Calculated properties

Cl at the O position (Cl_O) (site 2 of 5) in ordered Mg0.2Zn0.8O (#160) (substitution level 1/20) was studied in DFT-HSE06 (remark: doubtful: it includes the strain energy of another functional's geometry), where its substitution energy E_sub equals 2.92 eV. Ga at the Sn position (Ga_Sn) (site 2 of 2) in Sn2BiTaO6 (#146) (substitution level 1/8) was studied in DFT-PBEsol (remark: doubtful: it includes the strain energy of another functional's geometry), where its substitution energy E_sub equals 0.69 eV. Mn at the vanadium position (Mn_V) in Ti2VFe (#123) (substitution level 1/8) was studied in DFT-PBEsol, where its substitution energy E_sub equals -0.88 eV. Within MACE-MPA-0 (machine-learned potential), Si at the Sb position (Si_Sb) in InSbTe2 (#123) (substitution level 1/8) is found to have a substitution energy E_sub of 0.50 eV. Zr at the Ti position (Zr_Ti) (7-fold site) in Ti5Te4 (#87) (substitution level 1/15) was studied in MACE-MPA-0 (machine-learned potential), where its substitution energy E_sub equals -0.18 eV. S at the As position (S_As) (site 4 of 4) in Ga6AlAs7 (#119) (substitution level 1/14) was studied in DFT-PBEsol, where its substitution energy E_sub equals 0.14 eV. N at the C position (N_C) in Ni3C (#167) (substitution level 1/8) was studied in DFT-r2SCAN, where its substitution energy E_sub equals -0.10 eV. Be at the Al position (Be_Al) (site 2 of 4) in Al7P2As5 (#119) (substitution level 1/14) was studied in DFT-r2SCAN, where its substitution energy E_sub equals 1.70 eV.